Simulation summary

## Ag5Pd3Al in #44
DFT (LDA) results
remark: doubtful: it includes the strain energy of another functional's geometry
ΔEf: -0.18 eV/atom

## YAlCO in P63mc
r²SCAN+D3(BJ) results
ΔEf: -1.90 eV/atom